Simulation summary

formula & symmetry & case & method & remark & result & experimental value \\
\hline
calcium copper manganese oxide (CaCu4Mn2O8) & No. 139 & - & r2SCAN+U & - & shear modulus 45 GPa; Young's modulus 121 GPa & - \\
Hf5C4O & C2/m & - & r²SCAN & - & shear modulus 184 GPa; Young's modulus 440 GPa & - \\
magnesium tantalate & No. 60 & - & r2SCAN+rVV10 & - & density 7.99 g/cm³; cohesive energy 7.13 eV/atom & - \\
scandium osmium aluminum silicide (Sc6Os7Al8Si8) & No. 225 & - & r²SCAN & - & density 7.65 g/cm³; cohesive energy 5.80 eV/atom; states at Fermi level 0.651 per eV per atom & - \\
MnFe5B3 & Cmcm & - & r²SCAN & - & largest atomic moment 2.84 μB; size of the spin polarisation at Fermi level 11 %; lead of parallel spins over the best other order 14 meV per magnetic atom & - \\
Rh2O3(II)-type aluminum oxide(001) surface & - & - & r²SCAN & - & surface energy 1.96 J/m2 & Al2O3 (phase not stated): mean surface energy 0.905 J/m² (face) \\
Y-Rh-Hg-Zn compound YRhHgZn3 & No. 160 & - & r²SCAN & - & volume 16.9 Å³/atom & - \\
sodium calcium antimonide (NaCaSb) & No. 216 & - & r2SCANh & - & calculated least direct gap 2.71 eV; density 3.08 g/cm³; energy above competing phases 6 meV/atom & - \\
magnesium gold indium sulfide (MgAuInS2) & No. 12 & - & r2SCAN+rVV10 & - & volume 19.9 Å³/atom & - \\
LAMOX & No. 1 & - & the RPA on formation and cohesion (on r2SCAN's orbitals) & - & formation energy by the RPA -2.73 eV per atom & - \\
gallium titanium oxide (Ga3TiO6) & No. 2 & - & r2SCAN+U & - & volume 10.9 Å³/atom & - \\
Hf-Ti-Cr-Mn compound HfTiCr2Mn2 & No. 44 & - & r²SCAN & - & bulk modulus 90 GPa & - \\
ScTi3Se6S2 & P-3m1 & - & r2SCAN+rVV10 & - & shear modulus 22 GPa; Young's modulus 57 GPa & - \\
SiSeF8 & P-3 & - & r2SCAN+rVV10 & - & calculated band gap 5.95 eV & - \\
Sc2Ge2TeF13 & No. 14 & - & r2SCAN+rVV10 & - & calculated band gap 1.23 eV & - \\
TiMn2Rh & P4/nmm & - & r²SCAN & - & density 7.38 g/cm³; energy above competing phases 88 meV/atom; cohesive energy 4.52 eV/atom; states at Fermi level 0.45 per eV per atom & - \\
platinum technetium oxide (PtTcO4) & No. 109 & - & r²SCAN & - & volume 11.0 Å³/atom & - \\
Mg9TcC10N20 & No. 164 & - & r²SCAN & the magnetic order is undecided & magnetic moment 0.03 μB/atom & - \\
copper tungsten oxide (Cu10W8O29) & No. 12 & gap: HSE06, wavelength: 589, thickness: 500 & r2SCAN with independent particles and HSE06's gap, at long wavelengths & - & long-wave refractive index by independent particles 2.41; long-wave birefringence by independent particles 0.145 & - \\
MnNiAs & Pnma & - & r²SCAN & - & formation energy -0.40 eV/atom & - \\
lutetium copper oxide (Lu4Cu2O7) & No. 11 & - & r²SCAN & - & volume 14.3 Å³/atom & - \\
Mo3Al2C & P4132 & (111) surface & r²SCAN & - & surface energy 2.32 J/m2 & - \\
hafnium germanide (Hf6Ge) & No. 8 & - & r²SCAN & - & formation energy -0.26 eV/atom & - \\
niobium sulfide (NbS4) & No. 2 & - & r2SCAN+rVV10 & - & formation energy -0.75 eV/atom & - \\